According to PBE0, KSc2F7 (space group Cmmm, no. 65) has a calculated band gap Eg of 9.11 eV. According to r2SCAN+D4, P2O2Cl2F2 (space group P-1, no. 2) has a heat of formation of -1.84 eV per atom.